Calculated properties

MACE-MPA-0 (machine-learned potential) predicts that CdLi2GeSe2Te2 (Fmm2, no. 42) has an atomic volume of 28.7 Å³ per atom.
DFT-r2SCAN gives Al3Rh2Nb (P4/mmm, no. 123) an atomic volume of 14.3 Å³ per atom.
DFT-r2SCAN gives Pd3Pt5 (R-3m, no. 166) a density of states within about 0.2 eV of the Fermi energy of 1.730 states/eV per atom.
DFT-r2SCAN predicts that PtRuMoW (Ama2, no. 40) has an atomic volume of 15.1 Å³ per atom.
DFT-r2SCAN predicts that In6P3AsSb2 (P3m1, no. 156) (remark: without LO-TO splitting) has an ω_max(Γ) of 317 cm-1.
GFN1-xTB (tight binding) predicts that spinel zinc gallate (uniaxial [110] strain of +3%, laterally clamped) has a lowest ω_opt(Γ) (< 0 if imaginary) of 52.31 cm-1.
DFT-r2SCAN gives Al3Ag2 (I4/mmm, no. 139) an atomic volume of 16.8 Å³ per atom.
DFT-HSE06 gives VZr3C4 (Cmmm, no. 65) an atomic volume of 11.8 Å³ per atom.
DFT-PBEsol gives Al2RhRu2Mo (P4mm, no. 99) a lowest ω_opt(Γ) (< 0 if imaginary) of 124.8 cm-1.
DFT-r2SCAN predicts that Nb4Ta3 (I4/mmm, no. 139) (+0.75% (110) biaxial strain) has a lattice constant a of 3.302 Å, a lattice constant c of 23.27 Å, a density of 11.97 g/cm3, an average distance from each atom to its closest neighbor of 2.846 Å, a minimum first-shell distance around Nb of 2.839 Å and a first-shell Nb bond distance (max.) of 2.889 Å.
EAM (force field) gives AlAg5 (P4/mmm, no. 123) (at 6 GPa) an atomic volume of 16.1 Å³ per atom.
rVV10 predicts that AlLuCl6 (C2, no. 5) has an atomic volume of 25.4 Å³ per atom.
SevenNet-l3i5+D3(BJ) (machine-learned potential) gives Zn2Li2RbCsO4 (C222, no. 21) a Voigt–Reuss–Hill shear modulus of 26.48 GPa, a Hill-averaged Young's modulus of 68.26 GPa, a maximum zone-centre phonon frequency ω_max of the modelled cell of 544.4 cm-1, a Hill-averaged Poisson ratio of 0.289, a vL (polycrystal) of 4.294 km s⁻¹ and a polycrystalline shear wave velocity of 2.340 km s⁻¹.
HISS gives CsSeO4 (P-1, no. 2) a bulk elastic modulus of 11 GPa.
DFT-PBEsol predicts that SnHfSr2O6 (C2/m, no. 12) has a lowest ω_opt(Γ) (< 0 if imaginary) of 74.19 cm-1, a mean high-frequency relative permittivity of 4.317 and a mean long-wavelength refractive index of 2.078.
PET-OMat-S (machine-learned potential) gives Al2RhZr (Cmcm, no. 63) a Voigt–Reuss–Hill shear modulus of 52.68 GPa, a Hill-averaged Young's modulus of 139.2 GPa, a Hill-averaged Poisson ratio of 0.321, a vL (polycrystal) of 5.754 km s⁻¹, a polycrystalline shear wave velocity of 2.954 km s⁻¹ and a Debye temperature (elastic) of 382.6 K.
HSEsol predicts that SnCu3 (I4/mmm, no. 139) has a theoretical energy band gap of 0.00 eV. In the lab, SnCu3 (phase not stated) shows a band gap of 0 eV (a metal, no gap).
DFT-HSE06 gives AlCo2FeC (P4/mmm, no. 123) (-2% (100) biaxial strain) (remark: doubtful: the reference from which the result counts may be unsound) an E(ε) − E(0) of -11.25 meV/atom and a direction-averaged in-plane stress σip (positive for tension) of -12.27 GPa.
DFT-r2SCAN predicts that cadmium pyrotantalate (Cd2Ta2O7) (Fd-3m, no. 227) has a lattice constant a of 10.39 Å, a density of 8.273 g/cm3 and an average distance from each atom to its closest neighbor of 2.045 Å. In experiments on Cd2Ta2O7 (Fd-3m), a = 10.376 Å (cubic, romeite type).
DFT-r2SCAN predicts that GaIn2P2Sb (I-4m2, no. 119) (at 2 GPa) has an atomic volume of 25.8 Å³ per atom.
DFT (LDA) predicts that Rh2LaP2 (I4/mmm, no. 139) has an enthalpy of formation of -1.14 eV per atom.
DFT-r2SCAN gives CdZnSSe (Cm, no. 8) (at 0.5 GPa) an atomic volume of 23.8 Å³ per atom.
DFT-HSE06 predicts that InZnSc2 (Fm-3m, no. 225) has a density of states within about 0.2 eV of the Fermi energy of 0.523 states/eV per atom and an average Fermi velocity of 4.191 10⁵ m/s.
PET-OMAD-S+D3(BJ) (machine-learned potential) gives TiAs2S6 (R3) (+1.5% biaxial strain in the (0001) plane) an atomic volume of 21.7 Å³ per atom.
DFT-PBEsol gives Al3GaYN5 (Imm2, no. 44) (+1.5% (100) biaxial strain) an E(ε) − E(0) of 6.070 meV/atom and a direction-averaged in-plane stress σip (positive for tension) of 5.361 GPa.
DFT-PBEsol predicts that Zn7HgS8 (P3m1, no. 156) has an enthalpy of formation of -0.74 eV per atom.
PET-MAD-S 1.6+D3(BJ) (machine-learned potential) gives Cd3Mg2S3Se2 (R3m, no. 160) (-1.5% (0001) biaxial strain) an E(ε) − E(0) of 3.285 meV/atom and a direction-averaged in-plane stress σip (positive for tension) of -1.415 GPa.
DFT-HSE06 gives Cd2Pb3S2Se3 (R3m, no. 160) a theoretical direct band gap of 1.217 eV and a harmonic mean of the directional hole effective masses of 0.496 mₑ.
DFT-PBEsol gives Pt2Ag3Au3 (Fmmm) (remark: doubtful: the cell and its end members may not have kept one structure) a ΔH_mix relative to PtAg3 (Pm-3m) and PtAu3 (Pm-3m) of -35.55 meV/atom.
r²SCAN+D3(BJ) gives MoW3S5Se3 (P3m1, no. 156) (+0.8% axial strain in the [11-20] direction) an average lateral strain of -0.147 %.
SG4 gives PbSnBeMgP2As2 (P1, no. 1) an enthalpy of formation of -0.08 eV per atom.
DFT-r2SCAN predicts that BaCoPtP2 (I-4m2) has a net spin moment of 0.32 Bohr magnetons per atom.